Within r2SCAN+rVV10, the (121) surface of Sc3Ni4Si4 (Immm) (no spin) is found to have a work function of 4.27 eV.